First-principles data

cubic InN ((001) plane strained biaxially by -4.5%) was studied in PET-OMAD-S+D3(BJ) (machine-learned potential), where its strain energy E$_s$ equals 28.22 meV per atom and its mean in-plane normal stress in the tension-positive convention equals -6.912 GPa.

Within MACE-MPA-0 (machine-learned potential), Pd2Ni6GeSi7 [Pm] is found to have a ΔE$_f$ of -0.48 eV per atom.